Crystal, Space group, Case, Theory, Remark, Result
Zr(0001)/w-Al0.67Sc0.33N(0001)/Zr(0001) junction in short circuit, -, "thickness: 8 cation planes, alloy ordering: zigzag chains of the minority cation, electrodes: hcp Zr strained to the film, domain state: single", r²SCAN+rVV10, not checked against measurements; an interface reacted, out-of-plane zero-field polarization of the structure in the film's middle (counted from the layered hexagonal structure) 106.2 μC/cm²; electric displacement field in the film's middle 106.3 μC/cm²; out-of-plane strain in the film's middle (relative to the bulk at the same in-plane lattice) 0.1 %
Co(iPr-dad) adsorbed on Co/Si-terminated CoSi(100), -, "iPr-dad: 1,4-diisopropyl-1,4-diazabutadiene", r²SCAN+rVV10//rev-vdW-DF2, the same calculation in rev-vdW-DF2 missed its lab check; the energy of spin polarization is rev-vdW-DF2's; the slab's lower magnetic state isn't used, "formation energy (against Co(s), CH4(g), NH3(g) and H2(g)) 6.92 eV"
bare Ru(0001), -, "reaction WF5* → WF4* + F* (further dissociation; following WF6 → WF5* + F*; the grafted W is bonded to three Ru of the surface), 1.01 nm² cell", r²SCAN+rVV10, -, W-F distance at the transition state (a bond that the reaction breaks) 2.70 Å; lower bound on the transition state's imaginary frequency 118 cm-1
gas-phase reaction MoF3 → MoF2 + F, -, -, a collision-limit estimate on r²SCAN-D4//PBE0-D3(BJ) with Lindemann falloff, not checked against measurements, "log10 of an upper bound on the rate constant in s⁻¹ (300 °C, in 100 Pa of N2) -34.2"
electron-impact fragmentation of ZnFCl gas into the cation ZnF⁺ and the atomic anion Cl⁻, -, -, B2GP-PLYP-D3(BJ)//ωB97X-D3(BJ), not checked against measurements, thermochemical threshold energy at 0 K 10.22 eV
5-coordinated surface site of ScF3 (100), -, "reaction Sc* + 3 F* + 2 SiBr4(g) → Sc vacancy + ScFBr2(g) + 2 SiFBr3(g) at a top Sc atom (originally bonded to 5 F), A = 1.62 nm² per surface cell", ωB97M-V//r²SCAN+rVV10, r2SCAN+rVV10 missed its lab check on which materials etch; the vacancy's form may be peculiar to r2SCAN+rVV10, overall reaction energy per atom removed 4.58 eV
thermal atomic layer deposition of iridium on Ir(111) with Ir(EtCp)(CO)₂ as the precursor and O2 as the co-reactant, -, "doses: 10 Pa for 2 s then 100 Pa for 10 s, with 5 s purges", a mean-field microkinetic model on r²SCAN+rVV10//rev-vdW-DF2 (worse than guessing on published processes), "this model missed its lab check; the precursor already loosens a ligand as it lands; the model has no sink for the precursor's carbon, so any that stays limits growth; no growth of Ir, with solid C favoured; that may be false, as this functional puts deposition too far uphill", net Ir growth per cycle (100 °C) 0.00 atoms/nm²; net Ir growth per cycle (200 °C) 0.0068 atoms/nm²
Cl on an outer site of N in free-standing monolayer MoSi2N4, -, -, rev-vdW-DF2, an unsure charge correction; such values missed their lab check, transition level above valence band (+2/0) -0.59 eV; transition level below conduction band (+2/0) 2.36 eV; transition level relative to the vacuum level (+2/0) -6.17 eV; transition level above valence band (-1/-2) 2.15 eV; transition level below conduction band (-1/-2) -0.38 eV; transition level relative to the vacuum level (-1/-2) -3.43 eV
amorphous indium gallium zinc oxide with an atomic ratio of In:Ga:Zn = 3:1:2, -, "Zn atom (bonded to 4 O at 1.86 to 2.08 Å), defect-free quenched configuration #6", HSE06 on r²SCAN geometries, such values missed their lab check; a learned potential made the glass, quadrupole coupling C_Q of ⁶⁷Zn -34.4 MHz
reaction Mo((CH3)3CNH)(NH)* → Mo((CH3)3CN)(NH)* + H* on Mo/N-terminated β-Mo2N(001), -, -, optB88-vdW//rev-vdW-DF2, this method puts whole depositions too far uphill; the program warned about an electronic state, reaction energy (each species adsorbed separately) -0.40 eV
reaction TaBr5(g) + 7/3 [AlCl3]2(g) + 7 H2(g) → Al3Ta(s) + 5/3 AlBr3(g) + 14 HCl(g), -, -, CCSD(T) with measured sublimation enthalpies and rev-vdW-DF2's formation energy of the solid, -, reaction enthalpy at 298 K 14.70 eV
amorphous indium gallium oxide with an atomic In:Ga ratio of 2:1, -, "O atom (bonded to 3 Ga; 3.63 Å from the defect) at an O vacancy (charge +2; the missing O was bonded to 3 In and 1 Ga; nearest metals Ga at 2.1 Å, In at 2.4 Å, In at 2.6 Å, Ga at 3.2 Å and In at 3.3 Å)", HSE06 on r²SCAN geometries, such values missed their lab check; a learned potential made the glass, quadrupole coupling C_Q of ¹⁷O 6.22 MHz
"atomic O adsorbed on dried amorphous SiO2, with strained, exposed Si and 1.4 free OH per nm²", -, 0.69 adsorbates per nm², HSE06-D3//r²SCAN+rVV10, "the same calculation in r2SCAN+rVV10 missed its lab check; one small patch, and a learned potential made the glass; the surface is metastable, as it has a lower form; a bond of the surface opens", adsorption energy (negative if bound) -2.33 eV; adsorption energy (against half a free O2 molecule) 0.39 eV
HCOOH on CH3C-precovered Rh(111) (4.0 CH3C/nm²), -, lateral cell area: 1.01 nm², r²SCAN+rVV10//rev-vdW-DF2, the same calculation in rev-vdW-DF2 missed its lab check on clean surfaces; the slab's lower magnetic state isn't used, adsorption energy (negative if bound) -0.91 eV
wurtzite GaN, P63mc, "F migration by the vacancy mechanism, path: the lowest for long-range travel within one plane, on N's site, paired with a vacancy of N, charge +3", r2SCAN meta-GGA, the pair may not be bound; a rival form or path lies close; not checked against measurements, migration barrier at a hydrostatic volume change of -1.5% 3.438 eV; migration barrier at a hydrostatic volume change of +1.5% 3.266 eV; migration barrier at -2% biaxial strain in the (001) plane 3.512 eV; migration barrier at +2% biaxial strain in the (001) plane 3.131 eV; migration barrier at -1% strain under uniaxial stress along [100] in the most favourable orientation 3.380 eV; migration barrier at +1% strain under uniaxial stress along [100] in the most favourable orientation 3.313 eV
trifluoroacetylacetone (enol) adsorbed on bare anatase TiO2(101), -, molecularly adsorbed at 0.86 per nm², RPBE-D3//r²SCAN+rVV10, not checked against measurements, adsorption energy (negative if bound) -0.96 eV
gaseous Mo(CO)4(PH3)⁺, -, "doublet, cation of: tetracarbonyl(phosphine)molybdenum", ωB97X-D3(BJ), -, largest C-Mo-P angle 178 degrees
amorphous indium zinc oxide with an atomic In:Zn ratio of 1:3, -, "Zn atom (bonded to 4 O; 3.62 Å from the defect) at interstitial H (charge +1; as a hydroxyl; nearest metals Zn at 2.5 Å, Zn at 2.5 Å, Zn at 2.6 Å, Zn at 2.6 Å and Zn at 2.6 Å)", r2SCAN meta-GGA, "not checked against measurements; a learned potential made the glass; includes a lasting rearrangement of the glass; without the cell's charged background, about 0.2 eV higher per unit of positive charge; with the core hole its sign may differ", initial-state Zn 1s binding-energy shift (relative to its element's mean in the defect-free film) 0.03 eV; initial-state Zn 1s binding-energy shift (relative to the same atom without the defect) 0.10 eV
beta-trisilicon tetranitride, -, "point defect Mg_Si, charge -1, spin 1/2, about Cs symmetry, nucleus: Si with 4 N at 1.73 to 1.74 Å, 3.34 Å from the atom with the most spin, mean of 4 alike", PBEsol on HSE06 geometries, the isotropic part lacks core polarization, isotropic ²⁹Si hyperfine coupling a 3.63 MHz; axial ²⁹Si hyperfine coupling b (A∥ = a + 2b) -0.44 MHz
gas-phase dissociative ionization e⁻ + MoCl3(OEt) → MoCl2(OEt)⁺ + Cl + 2 e⁻, -, -, r²SCAN-D4//ωB97X-D3(BJ), not checked against measurements, thermochemical threshold energy at 0 K 11.29 eV
ZrO2 in the tetragonal P42/nmc phase with 12.5% silicon substitution on the cation sublattice, -, "cell and ions relaxed to zero stress, single Zr28Si4O64 SQS cell", r²SCAN+rVV10, "the tetragonal cell is distorted, and is tetragonal only on average", mean Bader charge of Si 3.31 e; mean Bader charge of Zr 2.69 e; mean Bader charge of O -1.39 e
AuIn2, Fm-3m, r2SCAN structure, HSE06 + Boltzmann transport with a constant mean free path, the same calculation in r2SCAN missed its lab check, ordinary weak-field Hall coefficient at 295 K (negative if electron-like) 0.602 ×10⁻¹⁰ m³/C
4H-SiC(0001) passivated with one OH group per surface silicon, -, "band of the bend of OH bonded to Si (3 modes per cell) at the reacting site before the step O-H* + SiMe3(NMe2) → O-SiMe3* + HNMe2, A_cell = 1.0 nm²", rev-vdW-DF2, not checked against measurements; an idealized termination, "infrared intensity (per cell, field normal to the surface) 95 km/mol"
reaction NH3* + Br* → NH2* + HBr* on Si-terminated tetragonal MoSi2(112), -, -, r²SCAN+rVV10//rev-vdW-DF2, not checked against measurements, reaction energy (each species adsorbed separately) 1.34 eV